2H-WS2, germanium incorporated on the sulfur sublattice (Ge_S) by r2SCAN+rVV10 → nearest-neighbor Ge-W distance (charge state 0) 2.54 Å, off-center displacement of Ge (charge state 0) 0.27 Å, nearest-neighbor Ge-W distance (charge state -1) 2.53 Å, off-center displacement of Ge (charge state -1) 0.20 Å